DFT results

* orthorhombic Bi2S2BrCl (Pmm2): DD-r2SCANH calculated energy band gap 2.5 eV